{"compound": "ordered Ga0.75Al0.25P0.75As0.25", "space_group": "Cm", "system": "+1.5% [010] uniaxial strain", "method": "PBEsol", "effective mass of electrons [m₀]": 0.32}
{"compound": "MgPb2S2Se", "space_group": "Imm2", "system": "biaxial ε_∥ = +0.5%, (100) plane", "method": "optB86b-vdW", "effective mass of electrons [m₀]": 0.24}
{"compound": "La2S2Te", "space_group": "I4/mmm", "system": "under 2 GPa pressure", "method": "PBE+D3", "effective mass of electrons [m₀]": 0.40}
{"compound": "Na2H6SnSe6", "system": "2D sheet", "method": "PBEsol", "effective mass of electrons [m₀]": 0.60}
{"compound": "CuBO2", "space_group": "P2_1/c", "method": "r2SCAN", "effective mass of electrons [m₀]": 1.19}
{"compound": "Pb2Se2VO8Cl", "space_group": "P2_1", "method": "PBEsol", "remark": "doubtful", "effective mass of electrons [m₀]": 2.07}
{"compound": "Li2HOI", "space_group": "Pnma", "method": "PBE+D3(BJ)", "effective mass of electrons [m₀]": 0.39}
{"compound": "ordered Ge0.7Si0.3", "space_group": "R3m", "system": "under 1 GPa pressure", "method": "PBE", "remark": "doubtful", "effective mass of electrons [m₀]": 0.16}
{"compound": "Bi2SSeTe", "system": "2D sheet", "method": "PBE", "effective mass of electrons [m₀]": 0.10}
{"compound": "Pb2ZrSnO6", "space_group": "Amm2", "system": "(001) plane strained biaxially by +2%, remaining dimensions unchanged", "method": "PBE", "effective mass of electrons [m₀]": 0.35}
{"compound": "BaO", "space_group": "P4/nmm", "system": "in the PbO lattice", "measured": "unstrained BaO (phase not stated): electron mass = 0.59 m_e (600 K, Hall mobility)", "method": "PBE+D3(BJ)", "effective mass of electrons [m₀]": 0.46}
{"compound": "Cd3HgZn2Te6", "space_group": "P3m1", "system": "under 4.5 GPa pressure", "method": "PBEsol", "effective mass of electrons [m₀]": 0.05}
{"compound": "BaBiO2Cl", "space_group": "Cmcm", "system": "(001) plane strained biaxially by +2%, remaining dimensions unchanged", "method": "PBE+D4", "remark": "doubtful", "effective mass of electrons [m₀]": 0.84}
{"compound": "BaSrZr2O6", "space_group": "Fm-3m", "method": "PBEsol", "effective mass of electrons [m₀]": 0.48}
{"compound": "CuBiO2", "space_group": "P3m1", "method": "PBE+U+D3(BJ)", "remark": "doubtful", "effective mass of electrons [m₀]": 5.41}
{"compound": "GeC3O8", "space_group": "C2", "system": "biaxial ε_∥ = +1.5%, (001) plane", "method": "r2SCAN", "effective mass of electrons [m₀]": 0.87}